- [MoO2(C3H2O4)(OH)(H2O)]- in aqueous media, distorted octahedral, singlet, ligand bound by 2 carboxyl O; ligand, in any protonation state: malonate: B3LYP-D4/C-PCM with no outer waters Mo–O(carboxy) bond length, shortest 2.035 Å, d_max(Mo–O_carboxyl) 2.159 Å, shortest bond length from Mo to oxo 1.703 Å, longest bond length from Mo to oxo 1.710 Å, Mo–OH distance 1.916 Å, Mo–O distance to the aqua ligand 2.428 Å